Relaxed structures from a DFT study of W(NtBu)2(NMe2)2 adsorbed on W(110), with half a layer of O in threefold hollows (2×1)

They can include metastable forms and reference structures, such as a clean host or a free molecule. Learned potentials proposed many of the starting structures, and made any amorphous part.

A slab (C12H30N4O12W97), relaxed in r2SCAN+rVV10 with the first 48 atoms held:
155
Lattice="13.7798 0 0 -3.9889 12.308 0 0 0 32" pbc="T T F"
W 4.714 0.513 5
W 11.604 0.513 5
W 0.363 1.538 5
W 7.253 1.538 5
W 2.901 2.564 5
W 9.791 2.564 5
W 5.439 3.59 5
W 12.329 3.59 5
W 1.088 4.615 5
W 7.978 4.615 5
W 3.626 5.641 5
W 10.516 5.641 5
W -0.725 6.667 5
W 6.165 6.667 5
W 1.813 7.692 5
W 8.703 7.692 5
W -2.538 8.718 5
W 4.351 8.718 5
W 0 9.744 5
W 6.89 9.744 5
W 2.538 10.77 5
W 9.428 10.77 5
W -1.813 11.795 5
W 5.077 11.795 5
W 0 0 7.235
W 6.89 0 7.235
W 2.538 1.026 7.235
W 9.428 1.026 7.235
W 5.077 2.051 7.235
W 11.967 2.051 7.235
W 0.725 3.077 7.235
W 7.615 3.077 7.235
W 3.264 4.103 7.235
W 10.154 4.103 7.235
W -1.088 5.128 7.235
W 5.802 5.128 7.235
W 1.45 6.154 7.235
W 8.34 6.154 7.235
W 3.989 7.18 7.235
W 10.879 7.18 7.235
W -0.363 8.205 7.235
W 6.527 8.205 7.235
W 2.176 9.231 7.235
W 9.066 9.231 7.235
W -2.176 10.257 7.235
W 4.714 10.257 7.235
W 0.363 11.282 7.235
W 7.253 11.282 7.235
W 4.697 0.523 9.448
W 9.772 2.565 9.45
W 1.065 4.61 9.446
W 11.593 0.51 9.457
W 0.354 1.539 9.498
W 7.236 1.547 9.49
W 2.884 2.57 9.456
W 5.421 3.603 9.497
W 12.317 3.59 9.49
W 7.956 4.62 9.455
W 10.507 5.645 9.49
W 3.608 5.654 9.498
W -0.735 6.678 9.477
W 6.143 6.673 9.456
W 1.78 7.708 9.519
W 8.691 7.698 9.495
W -2.531 8.718 9.474
W 4.323 8.721 9.462
W 0.005 9.744 9.534
W 6.875 9.748 9.498
W 2.517 10.771 9.468
W 9.414 10.767 9.455
W -1.822 11.799 9.496
W 5.066 11.804 9.489
W 6.771 0.08 11.641
W 10.024 4.125 11.643
W 1.313 6.163 11.637
W -2.289 10.294 11.638
W 4.631 10.317 11.628
W 13.677 0.032 11.665
W 2.572 1.012 11.704
W 9.465 1.013 11.702
W 4.965 2.105 11.656
W 11.85 2.087 11.656
W 0.753 3.052 11.705
W 7.636 3.069 11.702
W 3.137 4.148 11.658
W -1.073 5.083 11.696
W 5.819 5.117 11.71
W 8.204 6.188 11.656
W 10.889 7.133 11.687
W 3.993 7.162 11.705
W 6.413 8.242 11.659
W 9.097 9.207 11.699
W 0.399 11.276 11.698
W 7.303 11.265 11.71
W 2.276 9.3 11.825
W -0.5 8.151 11.882
O 11.034 5.408 12.83
O -1.235 11.621 12.846
O 0.913 1.339 12.856
O 7.825 1.365 12.851
O -0.903 3.378 12.86
O 5.98 3.399 12.86
O 4.169 5.453 12.865
O 2.303 7.45 12.879
O 9.261 7.482 12.852
O 7.441 9.533 12.857
O 5.646 11.603 12.854
O 0.603 9.638 12.982
N -0.766 7.927 14.203
N 2.934 9.627 14.188
H 3.745 11.591 14.239
H -2.749 8.696 14.296
H 1.96 11.516 14.29
H 4.306 8.022 14.418
H 5.058 9.637 14.398
H -1.469 9.941 14.376
H -0.567 5.831 14.47
H 2.332 4.691 14.556
C 2.884 11.036 14.622
H 11.565 6.446 14.689
C -1.752 8.936 14.68
C 4.186 9.06 14.727
W 1.215 8.525 14.84
C -1.159 6.659 14.858
H 0.821 4.506 15.465
H 4.256 5.974 15.531
C 1.9 4.639 15.557
N 1.805 7.066 15.607
H 2.908 11.095 15.714
H -1.792 8.915 15.772
H 4.163 9.088 15.823
H -0.99 6.739 15.937
H 2.309 3.761 16.063
N 0.758 9.616 16.134
C 2.246 5.912 16.343
C 3.769 5.996 16.507
H -0.721 11.677 16.942
H 4.05 6.913 17.029
H 0.979 12.162 16.952
H 4.123 5.143 17.087
C 0.643 10.085 17.492
C 0.228 11.56 17.468
H 0.485 5.83 17.61
C 1.571 5.864 17.718
H 2.757 10.547 17.733
H -1.402 9.405 17.789
H -0.167 8.196 18.188
H 2.323 8.885 18.156
C -0.416 9.257 18.231
C 1.994 9.924 18.201
H 1.888 4.972 18.261
H 1.835 6.741 18.311
H 0.114 11.943 18.485
H 1.908 10.222 19.247
H -0.465 9.564 19.277

A slab (C12H30N4O12W97), relaxed in r2SCAN+rVV10 with the first 48 atoms held:
155
Lattice="13.7798 0 0 -3.9889 12.308 0 0 0 32" pbc="T T F"
W 4.714 0.513 5
W 11.604 0.513 5
W 0.363 1.538 5
W 7.253 1.538 5
W 2.901 2.564 5
W 9.791 2.564 5
W 5.439 3.59 5
W 12.329 3.59 5
W 1.088 4.615 5
W 7.978 4.615 5
W 3.626 5.641 5
W 10.516 5.641 5
W -0.725 6.667 5
W 6.165 6.667 5
W 1.813 7.692 5
W 8.703 7.692 5
W -2.538 8.718 5
W 4.351 8.718 5
W 0 9.744 5
W 6.89 9.744 5
W 2.538 10.77 5
W 9.428 10.77 5
W -1.813 11.795 5
W 5.077 11.795 5
W 0 0 7.235
W 6.89 0 7.235
W 2.538 1.026 7.235
W 9.428 1.026 7.235
W 5.077 2.051 7.235
W 11.967 2.051 7.235
W 0.725 3.077 7.235
W 7.615 3.077 7.235
W 3.264 4.103 7.235
W 10.154 4.103 7.235
W -1.088 5.128 7.235
W 5.802 5.128 7.235
W 1.45 6.154 7.235
W 8.34 6.154 7.235
W 3.989 7.18 7.235
W 10.879 7.18 7.235
W -0.363 8.205 7.235
W 6.527 8.205 7.235
W 2.176 9.231 7.235
W 9.066 9.231 7.235
W -2.176 10.257 7.235
W 4.714 10.257 7.235
W 0.363 11.282 7.235
W 7.253 11.282 7.235
W 9.774 2.576 9.446
W 1.069 4.617 9.449
W 6.144 6.661 9.447
W 4.701 0.509 9.455
W 11.582 0.514 9.467
W 0.351 1.546 9.489
W 7.244 1.542 9.497
W 2.89 2.562 9.456
W 5.431 3.588 9.498
W 12.312 3.599 9.489
W 7.961 4.621 9.459
W 3.615 5.642 9.49
W 10.497 5.654 9.497
W -0.747 6.672 9.453
W 1.803 7.697 9.489
W 8.684 7.705 9.503
W -2.563 8.725 9.458
W 4.341 8.729 9.476
W -0.012 9.75 9.495
W 6.859 9.758 9.522
W 2.545 10.77 9.472
W 9.398 10.771 9.464
W -1.828 11.799 9.498
W 5.081 11.797 9.528
W 6.782 0.031 11.644
W 13.693 0.058 11.627
W 11.848 2.131 11.639
W 1.32 6.178 11.644
W 6.401 8.214 11.639
W 2.588 1.006 11.705
W 9.461 1.023 11.696
W 4.973 2.081 11.664
W 0.762 3.065 11.698
W 7.646 3.057 11.709
W 3.146 4.137 11.653
W 10.039 4.155 11.657
W -1.066 5.123 11.7
W 5.83 5.1 11.706
W 8.216 6.195 11.668
W 4 7.134 11.684
W 10.894 7.169 11.71
W -0.499 8.24 11.655
W 2.189 9.19 11.691
W 9.065 9.215 11.719
W -2.294 10.292 11.658
W 0.397 11.259 11.703
W 7.348 11.343 11.824
W 4.59 10.186 11.863
O 0.939 1.351 12.848
O -0.877 3.422 12.846
O 2.324 7.469 12.833
O 0.546 9.532 12.847
O 7.822 1.345 12.852
O 5.989 3.386 12.859
O 4.174 5.433 12.855
O 11.059 5.45 12.858
O 9.247 7.5 12.868
O 7.376 9.501 12.921
O -1.262 11.583 12.855
O 5.665 11.7 12.958
H 11.162 1.406 14.232
H 12.953 1.387 14.227
N 4.538 9.754 14.176
N 8.046 11.774 14.181
H 5.423 7.822 14.339
H -3.604 11.678 14.299
H 3.64 7.829 14.383
H 2.419 9.853 14.414
H 9.341 10.112 14.462
H 3.25 11.432 14.456
C 12.055 0.886 14.593
C 4.541 8.363 14.684
C 3.317 10.384 14.748
C 9.291 11.174 14.702
W 6.3 10.787 14.881
H 8.703 7.636 15.295
H 7.129 6.877 15.551
H 12.055 0.957 15.683
H 4.563 8.384 15.777
H 3.352 10.331 15.842
H 9.317 11.284 15.791
H 7.78 1.644 15.863
N 6.976 9.563 15.939
N 5.574 12.029 15.883
C 7.973 7.354 16.055
H 6.975 0.241 16.575
H 10.175 2.225 16.59
H 8.428 6.621 16.725
C 7.721 1.015 16.753
C 7.508 8.583 16.849
H 9.528 9.393 16.912
C 9.093 0.399 17.063
C 10.073 1.523 17.419
H 5.598 7.685 17.391
H 7.388 1.623 17.596
C 8.703 9.192 17.595
H 11.057 1.116 17.661
C 6.445 8.17 17.875
H 4.33 10.904 17.99
H 8.415 10.124 18.085
C 5.005 11.726 18.233
H 9.703 2.068 18.29
H 9.056 8.492 18.355
H 6.082 9.035 18.43
H 5.987 11.309 18.458
H 6.878 7.459 18.581
H 4.628 12.232 19.125

A slab (C12H30N4O12W97), relaxed in r2SCAN+rVV10 with the first 48 atoms held:
155
Lattice="13.7798 0 0 -3.9889 12.308 0 0 0 32" pbc="T T F"
W 4.714 0.513 5
W 11.604 0.513 5
W 0.363 1.538 5
W 7.253 1.538 5
W 2.901 2.564 5
W 9.791 2.564 5
W 5.439 3.59 5
W 12.329 3.59 5
W 1.088 4.615 5
W 7.978 4.615 5
W 3.626 5.641 5
W 10.516 5.641 5
W -0.725 6.667 5
W 6.165 6.667 5
W 1.813 7.692 5
W 8.703 7.692 5
W -2.538 8.718 5
W 4.351 8.718 5
W 0 9.744 5
W 6.89 9.744 5
W 2.538 10.77 5
W 9.428 10.77 5
W -1.813 11.795 5
W 5.077 11.795 5
W 0 0 7.235
W 6.89 0 7.235
W 2.538 1.026 7.235
W 9.428 1.026 7.235
W 5.077 2.051 7.235
W 11.967 2.051 7.235
W 0.725 3.077 7.235
W 7.615 3.077 7.235
W 3.264 4.103 7.235
W 10.154 4.103 7.235
W -1.088 5.128 7.235
W 5.802 5.128 7.235
W 1.45 6.154 7.235
W 8.34 6.154 7.235
W 3.989 7.18 7.235
W 10.879 7.18 7.235
W -0.363 8.205 7.235
W 6.527 8.205 7.235
W 2.176 9.231 7.235
W 9.066 9.231 7.235
W -2.176 10.257 7.235
W 4.714 10.257 7.235
W 0.363 11.282 7.235
W 7.253 11.282 7.235
W 4.697 0.515 9.46
W 11.585 0.515 9.456
W 0.35 1.543 9.496
W 7.239 1.544 9.5
W 2.885 2.567 9.459
W 9.773 2.568 9.458
W 5.425 3.596 9.503
W 12.316 3.595 9.497
W 1.071 4.619 9.458
W 7.96 4.619 9.46
W 3.613 5.647 9.502
W 10.504 5.647 9.5
W -0.743 6.67 9.459
W 6.147 6.669 9.461
W 1.801 7.698 9.501
W 8.69 7.698 9.5
W -2.557 8.722 9.457
W 4.333 8.721 9.46
W 6.877 9.749 9.5
W -0.013 9.75 9.498
W 2.521 10.773 9.459
W 9.41 10.771 9.458
W -1.826 11.8 9.499
W 5.063 11.801 9.499
W 6.774 0.041 11.663
W 13.662 0.038 11.656
W 2.571 1.006 11.709
W 9.459 1.006 11.709
W 4.96 2.091 11.666
W 11.847 2.091 11.655
W 0.752 3.057 11.701
W 7.642 3.058 11.71
W 3.145 4.141 11.665
W 10.033 4.142 11.661
W -1.06 5.11 11.707
W 5.832 5.11 11.715
W 1.33 6.19 11.669
W 8.224 6.196 11.664
W 4.019 7.158 11.713
W 10.91 7.167 11.71
W 6.409 8.245 11.664
W -0.481 8.254 11.656
W 2.207 9.21 11.714
W 9.095 9.213 11.712
W -2.292 10.299 11.663
W 4.597 10.298 11.663
W 0.394 11.264 11.713
W 7.282 11.263 11.709
O 0.911 1.339 12.849
O 7.804 1.343 12.857
O -0.899 3.389 12.853
O 5.986 3.39 12.862
O 4.175 5.443 12.864
O 11.07 5.453 12.85
O 2.365 7.498 12.861
O 9.251 7.494 12.86
O 0.548 9.543 12.858
O 7.437 9.545 12.858
O -1.266 11.595 12.858
O 5.626 11.599 12.857
H 0.441 5.548 14.011
H 2.035 3.656 14.119
H 10.248 3.45 14.338
H 12.18 0.439 14.444
H -3.081 12.234 14.853
H 8.607 3.386 15.029
C 0.472 5.546 15.138
C 9.667 3.21 15.233
C 1.956 3.68 15.234
H 10.374 5.862 15.183
H 7.818 11.164 15.159
H 9.809 2.149 15.444
H 1.294 6.224 15.402
C 7.979 12.222 15.382
H -0.478 5.958 15.476
H 2.086 2.659 15.589
N 0.68 4.217 15.628
H 2.789 4.308 15.577
H 10.245 10.694 15.609
H 11.046 0.327 15.797
C -3.369 11.759 15.791
H 8.794 5.716 15.97
C 9.868 5.554 16.099
C 13.132 0.102 16.356
C 10.155 4.077 16.396
H -2.54 11.866 16.494
N -0.393 1.503 16.556
N 11.573 3.915 16.567
W -0.595 3.239 16.805
H 10.217 6.181 16.922
H 8.37 3.764 17.59
H 8.592 10.711 17.588
C 9.452 3.65 17.69
C 8.788 11.779 17.708
H 9.675 2.605 17.912
H 7.898 12.254 18.124
H 9.61 11.905 18.415
H 9.793 4.262 18.527
N -0.149 3.557 18.683
H 1.104 1.885 18.876
H -1.36 5.262 18.869
C 0.713 2.701 19.479
C -0.697 4.645 19.473
H 1.558 3.271 19.886
H 0.105 5.281 19.869
H 0.159 2.277 20.329
H -1.264 4.255 20.329

The free adsorbate (C12H30N4W), relaxed in r2SCAN+rVV10:
47
C12H30N4W
W -0.121 0.206 -0.737
C 0.64 1.733 2.674
C -0.684 1.842 1.91
C -1.091 3.315 1.784
C -1.779 1.059 2.642
N -0.519 1.301 0.59
H 1.426 2.274 2.144
H 0.941 0.688 2.756
H 0.543 2.151 3.678
H -2.025 3.403 1.227
H -1.232 3.762 2.771
H -0.32 3.878 1.256
H -1.497 0.009 2.725
H -2.718 1.119 2.089
H -1.938 1.462 3.644
C 0.303 -2.578 1.798
C 1.034 -2.489 0.455
C 2.537 -2.297 0.689
C 0.79 -3.768 -0.355
N 0.538 -1.372 -0.298
H 0.475 -1.671 2.379
H -0.771 -2.683 1.636
H 0.657 -3.435 2.376
H 3.061 -2.219 -0.265
H 2.713 -1.379 1.253
H 2.951 -3.139 1.248
H -0.278 -3.906 -0.53
H 1.171 -4.642 0.179
H 1.293 -3.705 -1.322
C -2.906 0.796 -1.777
N -1.784 -0.122 -1.731
C -2.041 -1.321 -2.506
H -3.822 0.309 -1.415
H -2.711 1.669 -1.157
H -3.098 1.135 -2.804
H -2.201 -1.08 -3.566
H -2.945 -1.832 -2.145
H -1.202 -2.012 -2.433
C 1.391 2.546 -1.926
N 1.24 1.106 -1.832
C 2.217 0.41 -2.646
H 0.675 3.049 -1.28
H 1.234 2.894 -2.956
H 2.405 2.849 -1.627
H 2.111 -0.668 -2.534
H 3.238 0.692 -2.353
H 2.098 0.661 -3.709

A slab (C12H30N4O12W97), relaxed in rev-vdW-DF2 with the first 48 atoms held:
155
Lattice="13.8253 0 0 -4.0021 12.3486 0 0 0 32.1056" pbc="T T F"
W 4.73 0.515 5.017
W 11.642 0.515 5.017
W 0.364 1.543 5.017
W 7.277 1.543 5.017
W 2.911 2.573 5.017
W 9.823 2.573 5.017
W 5.457 3.602 5.017
W 12.37 3.602 5.017
W 1.092 4.63 5.017
W 8.004 4.63 5.017
W 3.638 5.66 5.017
W 10.551 5.66 5.017
W -0.727 6.689 5.017
W 6.185 6.689 5.017
W 1.819 7.717 5.017
W 8.732 7.717 5.017
W -2.546 8.747 5.017
W 4.365 8.747 5.017
W 0 9.776 5.017
W 6.913 9.776 5.017
W 2.546 10.806 5.017
W 9.459 10.806 5.017
W -1.819 11.834 5.017
W 5.094 11.834 5.017
W 0 0 7.259
W 6.913 0 7.259
W 2.546 1.029 7.259
W 9.459 1.029 7.259
W 5.094 2.058 7.259
W 12.007 2.058 7.259
W 0.727 3.087 7.259
W 7.64 3.087 7.259
W 3.275 4.117 7.259
W 10.188 4.117 7.259
W -1.092 5.145 7.259
W 5.821 5.145 7.259
W 1.455 6.174 7.259
W 8.367 6.174 7.259
W 4.002 7.204 7.259
W 10.915 7.204 7.259
W -0.364 8.232 7.259
W 6.548 8.232 7.259
W 2.183 9.262 7.259
W 9.096 9.262 7.259
W -2.183 10.291 7.259
W 4.73 10.291 7.259
W 0.364 11.319 7.259
W 7.277 11.319 7.259
W 4.71 0.526 9.477
W 11.63 0.512 9.486
W 0.354 1.542 9.528
W 7.258 1.552 9.518
W 2.892 2.579 9.486
W 9.802 2.574 9.477
W 5.437 3.614 9.527
W 12.356 3.601 9.519
W 1.067 4.626 9.475
W 7.98 4.637 9.483
W 3.618 5.672 9.528
W 10.541 5.663 9.518
W -0.738 6.701 9.507
W 6.161 6.696 9.485
W 8.719 7.723 9.525
W -2.54 8.747 9.503
W 4.334 8.75 9.491
W 6.896 9.78 9.527
W 2.522 10.806 9.498
W 9.444 10.803 9.484
W -1.828 11.837 9.526
W 5.081 11.843 9.516
W 1.785 7.736 9.551
W 0.004 9.773 9.566
W 13.715 0.035 11.703
W 6.787 0.085 11.677
W 2.573 1.016 11.739
W 9.489 1.019 11.733
W 4.973 2.116 11.695
W 11.882 2.097 11.693
W 0.748 3.063 11.739
W 7.653 3.081 11.734
W 10.048 4.14 11.679
W 3.14 4.165 11.697
W -1.086 5.1 11.73
W 5.829 5.136 11.744
W 1.31 6.187 11.678
W 8.223 6.213 11.694
W 3.999 7.188 11.74
W 10.917 7.156 11.718
W 6.427 8.272 11.695
W 9.122 9.239 11.732
W -2.3 10.33 11.675
W 4.641 10.357 11.659
W 0.394 11.314 11.735
W 7.321 11.304 11.742
W -0.507 8.174 11.929
W 2.274 9.333 11.863
O 0.916 1.347 12.902
O 7.85 1.374 12.896
O -0.907 3.392 12.906
O 6 3.415 12.906
O 11.066 5.428 12.875
O 4.181 5.475 12.912
O 2.31 7.479 12.925
O 9.289 7.51 12.896
O 7.466 9.569 12.9
O 5.665 11.647 12.896
O -1.243 11.662 12.893
O 0.598 9.674 13.03
N -0.765 7.938 14.26
H -2.77 8.679 14.347
N 2.941 9.668 14.255
H 1.949 11.559 14.347
H 3.746 11.646 14.287
H 5.077 9.697 14.442
H -1.499 9.952 14.439
H -0.521 5.835 14.509
H 4.332 8.065 14.461
H 2.251 4.652 14.689
H 11.631 6.418 14.732
C -1.771 8.933 14.739
C 2.884 11.085 14.68
C 4.206 9.107 14.78
C -1.136 6.654 14.906
W 1.222 8.556 14.904
H 4.266 5.944 15.532
H 0.777 4.537 15.691
C 1.869 4.654 15.721
N 1.834 7.09 15.667
H -1.817 8.905 15.839
H 2.917 11.152 15.78
H 4.196 9.131 15.884
H -0.97 6.728 15.993
H 2.291 3.784 16.247
N 0.743 9.646 16.204
C 2.28 5.955 16.437
C 3.816 6.007 16.534
H -0.853 11.684 16.858
H 0.835 12.249 16.887
H 4.146 6.936 17.02
H 4.178 5.155 17.129
C 0.092 11.637 17.419
C 0.573 10.18 17.536
H 0.564 5.976 17.786
C 1.662 5.988 17.845
H -1.458 9.419 17.828
H 2.672 10.748 17.8
H -0.172 8.288 18.334
H 2.29 9.088 18.327
C -0.47 9.345 18.302
C 1.915 10.12 18.29
H 1.984 5.109 18.424
H 1.974 6.892 18.387
H -0.069 12.072 18.417
H -0.561 9.715 19.334
H 1.785 10.486 19.32

A slab (C12H30N4O12W97), relaxed in vdW-DF2 with the first 48 atoms held:
155
Lattice="14.1464 0 0 -4.095 12.6354 0 0 0 32.8512" pbc="T T F"
W 4.839 0.527 5.133
W 11.913 0.527 5.133
W 0.373 1.579 5.133
W 7.446 1.579 5.133
W 2.978 2.632 5.133
W 10.051 2.632 5.133
W 5.584 3.686 5.133
W 12.657 3.686 5.133
W 1.117 4.738 5.133
W 8.19 4.738 5.133
W 3.722 5.791 5.133
W 10.796 5.791 5.133
W -0.744 6.844 5.133
W 6.329 6.844 5.133
W 1.861 7.897 5.133
W 8.934 7.897 5.133
W -2.606 8.95 5.133
W 4.467 8.95 5.133
W 0 10.003 5.133
W 7.073 10.003 5.133
W 2.605 11.056 5.133
W 9.679 11.056 5.133
W -1.861 12.109 5.133
W 5.212 12.109 5.133
W 0 0 7.427
W 7.073 0 7.427
W 2.606 1.053 7.427
W 9.679 1.053 7.427
W 5.212 2.106 7.427
W 12.285 2.106 7.427
W 0.744 3.159 7.427
W 7.818 3.159 7.427
W 3.351 4.212 7.427
W 10.424 4.212 7.427
W -1.117 5.264 7.427
W 5.956 5.264 7.427
W 1.489 6.318 7.427
W 8.562 6.318 7.427
W 4.095 7.371 7.427
W 11.168 7.371 7.427
W -0.373 8.423 7.427
W 6.701 8.423 7.427
W 2.234 9.476 7.427
W 9.307 9.476 7.427
W -2.234 10.53 7.427
W 4.839 10.53 7.427
W 0.373 11.582 7.427
W 7.446 11.582 7.427
W 4.817 0.539 9.697
W 11.9 0.523 9.709
W 7.429 1.589 9.742
W 2.958 2.64 9.71
W 10.03 2.634 9.7
W 12.646 3.685 9.744
W 1.094 4.737 9.7
W 8.167 4.743 9.707
W 10.789 5.795 9.743
W -0.753 6.859 9.732
W 6.305 6.851 9.707
W 8.923 7.903 9.748
W -2.595 8.951 9.727
W 4.439 8.952 9.708
W 2.581 11.06 9.713
W 9.663 11.054 9.704
W 5.201 12.118 9.74
W 0.365 1.58 9.755
W 5.566 3.699 9.752
W 3.704 5.803 9.754
W 1.83 7.918 9.778
W 0.006 10.004 9.796
W 7.059 10.007 9.753
W -1.869 12.114 9.751
W 6.935 0.081 11.941
W -2.363 10.57 11.944
W 4.726 10.588 11.929
W 14.026 0.028 11.977
W 2.653 1.034 12.021
W 9.728 1.037 12.012
W 12.148 2.14 11.966
W 5.08 2.157 11.969
W 0.788 3.131 12.02
W 7.852 3.148 12.012
W 10.276 4.231 11.956
W 3.203 4.258 11.975
W -1.089 5.216 12.004
W 5.985 5.252 12.021
W 1.338 6.332 11.958
W 8.405 6.354 11.965
W 11.194 7.32 11.994
W 4.113 7.353 12.018
W 6.565 8.459 11.97
W 9.352 9.452 12.007
W 0.422 11.572 12.017
W 7.507 11.563 12.02
W 2.323 9.528 12.098
W -0.53 8.354 12.237
O 0.94 1.364 13.184
O 8.034 1.386 13.173
O -0.921 3.461 13.183
O 6.145 3.481 13.184
O 11.334 5.543 13.158
O 4.286 5.592 13.192
O 2.385 7.663 13.208
O 9.516 7.676 13.17
O 7.643 9.779 13.178
O -1.265 11.915 13.179
O 5.794 11.898 13.171
O 0.656 9.9 13.333
N -0.74 8.128 14.65
H 11.324 8.672 14.762
N 3.038 9.973 14.834
H -1.696 10.055 14.842
H 2.158 11.923 14.848
H 3.938 11.915 14.793
H -0.283 6.051 14.925
H 5.176 9.908 14.913
H -2.013 6.43 15.013
H 4.375 8.32 14.994
C -1.861 9.023 15.144
C 3.058 11.42 15.205
C -1.015 6.781 15.267
C 4.314 9.361 15.308
W 1.231 8.952 15.387
H 3.099 5.251 15.462
H 1.424 4.85 15.887
N 1.871 7.525 16.235
H -1.899 8.988 16.234
C 2.399 5.128 16.291
H 3.092 11.533 16.296
H -0.948 6.86 16.355
H 4.372 9.398 16.403
N 0.633 10.105 16.606
H 2.75 4.31 16.927
H 4.446 6.857 16.893
C 2.304 6.443 17.115
H -0.736 12.347 17.088
H 5.08 0.07 17.286
C 3.706 6.788 17.691
C 0.128 12.204 17.74
H 0.307 6.008 17.913
C 0.414 10.69 17.93
H -1.718 10.196 18.047
H 3.681 7.737 18.23
C 1.298 6.272 18.285
H 4.021 6.003 18.383
H 2.55 10.957 18.352
C -0.803 10.008 18.61
H 4.016 0.041 18.705
H -0.651 8.929 18.683
C 1.677 10.486 18.809
H 1.217 7.195 18.864
H 1.887 9.423 18.939
H 1.634 5.475 18.953
H -0.936 10.409 19.618
H 1.524 10.933 19.795
